Relaxed structures from a DFT study of interstitial Al at the Si core of the 90° Shockley partial in SiC (F-43m)

They can include metastable forms and reference structures, such as a clean host or a free molecule. Learned potentials proposed many of the starting structures, and made any amorphous part.

The defect in the dipole's cell (AlC288Si288, charge +3), relaxed in r2SCAN:
577
Lattice="15.0888 -15.1411 0.0158 16.9147 15.1411 -0.0209 0 0 12.3218" pbc="T T T"
C 12.053 -10.417 0.011
Si 13.834 -9.786 0.01
C 8.443 -7.884 0.02
C 13.824 -7.887 0.009
Si 10.241 -7.261 0.008
Si 15.61 -7.26 0.007
C 15.647 -5.366 0.008
C 20.927 -5.379 0.007
Si 12.108 -4.753 0.016
Si 22.701 -4.783 0.023
Si 6.576 -4.733 0.021
Si 17.439 -4.736 0.005
C 22.754 -2.901 0.025
C 27.843 -2.918 0.008
C 6.469 -2.829 0.017
C 12.231 -2.847 0.029
C 17.544 -2.846 0.004
Si 2.859 -2.199 0.013
Si 14.08 -2.205 0.015
C 2.611 -0.311 0.031
C 14.294 -0.317 0.01
Si 0.797 0.321 0.003
Si 6.015 0.375 -0.002
C 16.28 2.212 0
C 27.266 2.156 0.006
Si 18.089 2.845 -0.004
Si 29.04 2.824 -0.006
Si 12.843 2.918 0.006
C 18.153 4.732 0.002
C 23.549 4.68 0.03
C 12.867 4.769 0.006
Si 25.35 5.32 0.006
Si 14.636 5.384 0.004
Si 19.951 5.351 0.006
C 9.339 7.244 -0.003
C 19.963 7.249 0.003
C 14.635 7.255 0.007
Si 11.104 7.857 0.02
Si 16.4 7.888 0.001
Si 21.748 7.874 0.01
C 11.08 9.715 0.048
C 16.36 9.773 -0.004
C 21.719 9.779 -0.002
Si 12.826 10.356 0.006
Si 18.121 10.406 -0.006
C 18.025 12.296 -0.015
Si 14.466 12.906 -0.017
Si 8.221 -2.266 0.052
Si 23.546 2.752 0.066
Si 24.524 -2.324 0.171
Si 11.018 0.56 0.222
C 25.057 -0.501 0.607
Si 8.791 0.506 1.188
C 26.589 -0.495 1.317
C 8.455 2.311 1.446
C 13.049 -12.937 1.546
Si 14.807 -12.298 1.55
C 14.736 -10.409 1.549
C 20.029 -10.368 1.527
Si 16.501 -9.773 1.547
C 16.491 -7.886 1.546
C 21.774 -7.879 1.538
Si 18.26 -7.25 1.544
C 18.293 -5.37 1.545
Si 20.07 -4.752 1.547
Si 9.363 -4.7 1.528
C 20.152 -2.869 1.542
C 9.396 -2.755 1.472
Si 11.349 -2.163 1.544
Si 16.715 -2.206 1.545
C 22.173 -0.382 1.49
C 16.94 -0.319 1.53
Si 18.773 0.312 1.5
Si 30.167 0.309 1.511
C 3.258 2.228 1.529
C 13.649 2.219 1.544
C 18.963 2.199 1.53
Si 20.8 2.802 1.535
Si 4.972 2.909 1.516
Si 15.437 2.856 1.544
Si 10.202 2.967 1.537
C 15.495 4.737 1.543
C 20.846 4.707 1.544
C 26.243 4.664 1.54
C 10.217 4.799 1.538
Si 6.69 5.412 1.509
Si 11.992 5.389 1.548
Si 17.278 5.369 1.542
C 17.289 7.258 1.542
Si 13.748 7.876 1.548
Si 19.068 7.887 1.542
C 13.712 9.748 1.549
C 19.036 9.784 1.537
Si 15.459 10.394 1.537
Si 20.809 10.422 1.54
C 15.367 12.278 1.524
Si 17.101 12.928 1.524
C 16.884 14.819 1.517
Si 11.129 -9.814 1.554
C 11.13 -7.889 1.551
Si 12.933 -7.269 1.553
Si 23.545 -7.288 1.551
Si 7.54 -7.25 1.564
C 12.972 -5.362 1.558
C 23.542 -5.445 1.559
C 7.544 -5.306 1.552
Si 25.291 -4.836 1.626
Si 14.782 -4.739 1.552
C 3.812 -2.817 1.559
C 14.892 -2.841 1.558
Si 21.929 -2.272 1.555
Si 26.964 -2.33 1.555
Si 5.576 -2.153 1.59
C 5.356 -0.262 1.599
C 11.779 -0.305 1.623
Si 3.465 0.348 1.558
Si 13.535 0.335 1.58
Si 26.267 2.721 1.553
Si 22.653 5.32 1.57
C 11.987 7.244 1.557
C 22.664 7.248 1.551
C 25.263 -2.996 1.716
C 24.384 2.106 1.657
Si 23.922 0.23 1.871
C 9.095 -0.287 2.885
Si 8.582 -2.119 3.047
C 29.275 -0.338 3.01
Si 21.346 0.268 3.02
Si 27.398 0.262 2.963
Si 7.572 2.952 3.016
C 7.58 4.798 3.037
C 15.712 -12.928 3.086
Si 17.455 -12.285 3.09
C 12.048 -10.424 3.09
C 17.393 -10.404 3.084
Si 13.831 -9.789 3.088
Si 19.143 -9.758 3.078
C 8.441 -7.888 3.099
C 13.824 -7.892 3.089
C 19.131 -7.889 3.081
Si 15.609 -7.261 3.086
Si 20.893 -7.27 3.08
Si 10.235 -7.247 3.09
C 15.648 -5.369 3.088
C 20.904 -5.416 3.085
C 10.257 -5.31 3.081
Si 22.67 -4.844 3.092
Si 6.642 -4.653 3.101
Si 12.084 -4.719 3.094
Si 17.437 -4.737 3.085
C 22.677 -3.02 3.09
C 27.846 -2.905 3.103
C 12.164 -2.811 3.102
C 17.541 -2.849 3.084
C 6.64 -2.673 3.095
Si 2.852 -2.201 3.092
Si 14.039 -2.196 3.098
Si 19.334 -2.223 3.079
C 2.624 -0.309 3.081
C 14.307 -0.313 3.122
C 19.549 -0.335 3.058
Si 0.814 0.322 3.067
Si 16.122 0.326 3.092
Si 10.868 0.355 3.115
C 11.014 2.237 3.061
C 16.287 2.211 3.081
C 21.66 2.156 3.098
C 27.241 2.161 3.065
C 5.824 2.347 3.061
Si 18.094 2.842 3.075
Si 29.028 2.814 3.06
Si 12.797 2.862 3.081
C 12.845 4.735 3.084
C 18.159 4.734 3.08
C 23.545 4.679 3.13
Si 25.35 5.318 3.089
Si 9.341 5.408 3.076
Si 14.622 5.366 3.084
Si 19.958 5.355 3.084
C 14.627 7.243 3.086
C 9.337 7.253 3.082
C 19.975 7.262 3.081
Si 11.107 7.851 3.103
Si 16.395 7.882 3.082
Si 21.767 7.896 3.088
C 11.089 9.699 3.13
C 16.357 9.768 3.078
C 21.759 9.826 3.077
Si 12.825 10.359 3.095
Si 18.117 10.403 3.075
C 18.019 12.293 3.065
Si 14.461 12.915 3.056
Si 6.008 0.501 3.213
Si 23.534 2.752 3.187
Si 24.358 -2.348 3.268
C 23.845 -0.514 3.732
Si 8.102 0.516 4.25
C 22.307 -0.502 4.406
C 26.732 -0.382 4.548
C 8.439 2.319 4.546
C 13.034 -12.94 4.621
Si 14.801 -12.303 4.625
C 14.732 -10.413 4.628
C 20.027 -10.364 4.625
Si 11.147 -9.789 4.631
Si 16.498 -9.776 4.624
C 11.139 -7.876 4.628
C 16.488 -7.89 4.625
C 21.777 -7.881 4.619
Si 12.936 -7.258 4.627
Si 18.257 -7.254 4.621
Si 23.545 -7.279 4.637
Si 7.54 -7.244 4.64
C 12.972 -5.356 4.626
C 18.288 -5.376 4.624
C 23.543 -5.429 4.645
C 7.547 -5.304 4.637
Si 20.063 -4.765 4.623
Si 9.358 -4.677 4.631
Si 14.781 -4.737 4.626
C 20.139 -2.893 4.621
C 3.801 -2.835 4.623
C 14.889 -2.846 4.627
C 9.399 -2.738 4.63
Si 21.911 -2.328 4.612
Si 26.958 -2.273 4.632
Si 16.71 -2.206 4.623
Si 5.56 -2.149 4.63
C 16.945 -0.32 4.625
Si 3.407 0.337 4.64
Si 18.752 0.316 4.605
Si 30.145 0.307 4.568
C 3.251 2.228 4.617
C 13.636 2.22 4.623
C 18.951 2.204 4.618
Si 20.78 2.818 4.622
Si 26.338 2.801 4.638
Si 4.968 2.914 4.612
Si 10.193 2.911 4.599
Si 15.43 2.85 4.619
C 15.492 4.733 4.622
C 20.84 4.719 4.628
C 26.278 4.709 4.623
C 10.214 4.768 4.609
Si 6.693 5.405 4.59
Si 11.985 5.376 4.627
Si 17.277 5.365 4.62
C 11.985 7.235 4.639
C 17.288 7.254 4.621
C 22.663 7.256 4.632
Si 13.747 7.869 4.628
Si 19.067 7.883 4.621
C 13.714 9.74 4.628
C 19.034 9.778 4.614
Si 15.458 10.395 4.616
Si 20.807 10.416 4.616
C 15.365 12.284 4.602
Si 17.101 12.929 4.601
C 16.884 14.822 4.579
Si 25.3 -4.825 4.684
C 25.277 -2.975 4.74
Si 11.294 -2.163 4.657
C 5.159 -0.284 4.672
C 11.57 -0.276 4.704
Si 13.45 0.344 4.652
C 24.557 2.14 4.742
Si 22.647 5.335 4.651
Si 24.988 0.256 4.955
C 7.822 -0.283 5.972
Si 21.52 0.259 6.049
Si 8.306 -2.141 6.088
C 19.638 -0.339 6.104
C 29.359 -0.341 6.125
Si 27.564 0.261 6.081
C 21.692 2.157 6.139
C 5.868 2.259 6.138
Si 7.576 2.943 6.093
C 7.576 4.791 6.126
Si 9.341 5.396 6.145
C 18.024 12.295 6.145
Si 14.466 12.906 6.143
C 15.703 -12.929 6.167
Si 17.445 -12.282 6.164
C 12.052 -10.416 6.172
C 17.391 -10.398 6.164
Si 13.834 -9.785 6.169
Si 19.139 -9.736 6.155
C 8.442 -7.883 6.18
C 13.824 -7.888 6.167
C 19.135 -7.867 6.16
Si 10.239 -7.251 6.168
Si 15.609 -7.26 6.166
Si 20.903 -7.248 6.158
C 15.647 -5.367 6.166
C 20.927 -5.379 6.165
C 10.271 -5.328 6.158
Si 22.701 -4.784 6.183
Si 6.592 -4.704 6.172
Si 12.093 -4.728 6.163
Si 17.438 -4.736 6.164
C 22.754 -2.901 6.185
C 27.843 -2.918 6.169
C 6.52 -2.805 6.167
C 12.195 -2.83 6.163
C 17.545 -2.847 6.161
Si 2.86 -2.2 6.168
Si 14.045 -2.202 6.163
Si 19.346 -2.22 6.153
C 2.604 -0.312 6.181
C 14.298 -0.318 6.166
Si 0.795 0.321 6.159
Si 16.107 0.325 6.153
Si 6.034 0.37 6.163
C 16.28 2.21 6.16
C 27.266 2.156 6.167
C 11.069 2.344 6.156
Si 18.087 2.844 6.156
Si 23.546 2.752 6.227
Si 29.039 2.825 6.154
Si 12.829 2.905 6.16
C 18.154 4.733 6.163
C 23.549 4.681 6.191
C 12.865 4.763 6.167
Si 25.35 5.323 6.167
Si 14.632 5.381 6.164
Si 19.951 5.352 6.167
C 9.338 7.243 6.158
C 14.634 7.254 6.167
C 19.965 7.252 6.164
Si 11.104 7.856 6.18
Si 16.399 7.887 6.161
Si 21.752 7.881 6.168
C 11.08 9.714 6.209
C 16.36 9.772 6.157
C 21.728 9.787 6.159
Si 12.826 10.356 6.167
Si 18.121 10.405 6.154
Si 24.524 -2.324 6.332
Si 10.922 0.506 6.294
C 25.057 -0.501 6.768
Si 8.815 0.529 7.308
C 26.59 -0.494 7.478
C 9.408 -2.727 7.616
C 8.442 2.324 7.631
C 13.049 -12.937 7.707
Si 14.807 -12.298 7.708
C 14.736 -10.409 7.708
C 20.024 -10.358 7.684
Si 11.129 -9.812 7.714
Si 16.501 -9.772 7.705
C 11.129 -7.886 7.711
C 16.491 -7.886 7.706
C 21.772 -7.873 7.694
Si 12.933 -7.269 7.707
Si 23.545 -7.286 7.709
Si 7.542 -7.243 7.72
Si 18.261 -7.25 7.703
C 12.972 -5.363 7.705
C 18.294 -5.369 7.704
C 23.542 -5.444 7.72
C 7.548 -5.298 7.711
Si 20.07 -4.751 7.706
Si 9.362 -4.678 7.67
Si 14.783 -4.739 7.706
C 20.153 -2.869 7.701
C 3.815 -2.818 7.715
C 14.892 -2.842 7.704
Si 21.929 -2.271 7.715
Si 26.964 -2.33 7.716
Si 5.583 -2.152 7.712
Si 11.346 -2.164 7.679
Si 16.715 -2.206 7.698
C 22.174 -0.382 7.651
C 5.308 -0.265 7.745
C 11.767 -0.311 7.74
C 16.94 -0.319 7.688
Si 3.442 0.347 7.707
Si 13.524 0.334 7.714
Si 18.773 0.313 7.66
Si 30.166 0.31 7.671
C 3.249 2.23 7.686
C 13.649 2.218 7.703
C 18.963 2.199 7.69
Si 26.267 2.721 7.713
Si 20.8 2.803 7.695
Si 4.958 2.922 7.657
Si 15.436 2.855 7.7
Si 10.197 2.966 7.676
C 15.495 4.736 7.704
C 20.847 4.709 7.705
C 26.243 4.665 7.701
C 10.217 4.8 7.7
Si 22.654 5.323 7.729
Si 6.685 5.422 7.656
Si 11.991 5.389 7.704
Si 17.278 5.369 7.702
C 11.987 7.244 7.718
C 17.289 7.258 7.703
C 22.666 7.251 7.712
Si 13.748 7.876 7.708
Si 19.069 7.887 7.702
C 13.712 9.748 7.71
C 19.037 9.784 7.698
Si 15.459 10.394 7.697
Si 20.811 10.423 7.695
C 15.367 12.278 7.685
Si 17.1 12.928 7.683
C 16.883 14.819 7.676
Si 25.292 -4.836 7.786
C 24.385 2.106 7.818
C 25.263 -2.995 7.877
Si 23.923 0.231 8.031
Si 8.516 -2.152 9.133
C 9.075 -0.263 9.128
Si 27.398 0.262 9.124
Si 7.548 3.006 9.145
C 15.709 -12.928 9.248
Si 17.451 -12.283 9.248
C 17.392 -10.402 9.246
Si 13.832 -9.79 9.248
Si 19.141 -9.753 9.237
C 13.824 -7.892 9.248
C 19.13 -7.886 9.242
Si 15.61 -7.262 9.246
Si 20.892 -7.267 9.239
Si 10.235 -7.248 9.249
C 15.649 -5.369 9.246
C 20.903 -5.414 9.246
C 10.258 -5.292 9.24
Si 12.099 -4.743 9.241
Si 17.439 -4.737 9.244
C 12.205 -2.833 9.229
C 17.541 -2.849 9.241
Si 2.851 -2.201 9.245
Si 14.073 -2.199 9.244
Si 19.336 -2.223 9.239
C 2.616 -0.308 9.243
C 19.55 -0.335 9.218
C 29.276 -0.338 9.171
Si 0.807 0.323 9.229
Si 16.129 0.329 9.247
Si 21.347 0.269 9.18
Si 10.918 0.407 9.181
C 16.288 2.212 9.24
C 27.242 2.161 9.226
C 11.019 2.251 9.221
C 5.799 2.373 9.214
Si 18.097 2.843 9.235
Si 29.029 2.814 9.221
Si 12.808 2.873 9.232
C 12.847 4.738 9.245
C 18.16 4.735 9.24
C 7.57 4.831 9.195
Si 25.351 5.318 9.249
Si 9.34 5.416 9.231
Si 14.624 5.369 9.243
Si 19.959 5.355 9.244
C 14.628 7.244 9.247
C 9.337 7.258 9.243
C 19.976 7.263 9.242
Si 16.396 7.882 9.242
Si 21.768 7.896 9.246
C 16.357 9.768 9.238
C 21.759 9.827 9.238
Si 18.117 10.403 9.234
C 18.019 12.293 9.225
Si 14.461 12.915 9.217
C 12.049 -10.424 9.25
C 8.442 -7.884 9.259
Si 22.67 -4.843 9.253
Si 6.64 -4.662 9.252
C 22.677 -3.019 9.251
C 27.846 -2.904 9.264
C 6.63 -2.671 9.25
C 14.299 -0.312 9.273
Si 5.888 0.521 9.321
C 21.66 2.156 9.258
Si 23.535 2.753 9.348
C 23.546 4.68 9.291
Si 11.108 7.854 9.263
C 11.09 9.7 9.291
Si 12.825 10.359 9.256
Si 24.358 -2.348 9.429
C 23.845 -0.514 9.893
Si 7.912 0.672 10.295
C 22.307 -0.502 10.567
C 26.733 -0.382 10.709
Si 30.145 0.307 10.731
C 8.415 2.37 10.695
C 16.885 14.822 10.744
C 13.035 -12.94 10.783
Si 14.801 -12.303 10.788
C 14.732 -10.412 10.789
C 20.025 -10.357 10.789
Si 11.148 -9.792 10.791
Si 16.499 -9.775 10.787
C 11.14 -7.876 10.787
C 16.488 -7.889 10.787
C 21.775 -7.873 10.782
Si 12.94 -7.265 10.788
Si 18.258 -7.254 10.784
Si 23.545 -7.275 10.799
Si 7.543 -7.249 10.801
C 12.977 -5.36 10.786
C 18.288 -5.376 10.786
C 23.543 -5.426 10.806
C 7.55 -5.293 10.8
Si 20.063 -4.765 10.785
Si 25.301 -4.824 10.845
Si 9.368 -4.708 10.799
Si 14.788 -4.741 10.787
C 20.138 -2.893 10.783
C 3.797 -2.836 10.782
C 14.898 -2.845 10.788
C 9.39 -2.699 10.803
Si 11.477 -2.265 10.8
Si 21.911 -2.328 10.774
Si 26.958 -2.273 10.793
Si 5.543 -2.151 10.783
Si 16.72 -2.206 10.784
C 5.149 -0.284 10.829
C 11.551 -0.297 10.849
C 16.944 -0.319 10.784
Si 3.388 0.339 10.806
Si 18.755 0.317 10.765
Si 13.507 0.362 10.81
C 3.246 2.229 10.779
C 13.636 2.225 10.783
C 18.951 2.205 10.779
Si 20.781 2.818 10.783
Si 26.338 2.801 10.799
Si 4.956 2.927 10.775
Si 10.189 2.922 10.753
Si 15.441 2.855 10.779
C 15.493 4.735 10.783
C 20.84 4.72 10.789
C 26.278 4.709 10.784
C 10.213 4.77 10.769
Si 22.648 5.334 10.811
Si 6.688 5.418 10.755
Si 11.986 5.38 10.787
Si 17.279 5.366 10.781
C 11.985 7.236 10.799
C 17.288 7.254 10.782
C 22.664 7.259 10.793
Si 13.748 7.87 10.788
Si 19.067 7.882 10.782
C 13.714 9.741 10.789
C 19.032 9.777 10.775
Si 15.459 10.395 10.777
Si 20.803 10.412 10.775
C 15.366 12.284 10.763
Si 17.102 12.93 10.762
C 25.277 -2.975 10.901
C 24.557 2.14 10.903
Al 9.592 -0.731 11.057
Si 24.988 0.256 11.116
C 7.854 -0.303 12.074
Si 21.52 0.259 12.21
Si 27.564 0.26 12.243
C 15.704 -12.928 12.33
Si 17.446 -12.282 12.332
C 17.392 -10.398 12.328
Si 19.14 -9.737 12.324
C 19.135 -7.868 12.325
Si 20.903 -7.248 12.324
C 10.276 -5.327 12.322
Si 19.347 -2.22 12.316
C 19.638 -0.338 12.265
C 29.359 -0.341 12.287
Si 16.116 0.328 12.317
C 21.692 2.157 12.3
C 5.872 2.257 12.294
C 11.074 2.364 12.315
Si 7.571 2.963 12.263
C 7.574 4.801 12.289
Si 9.341 5.399 12.31
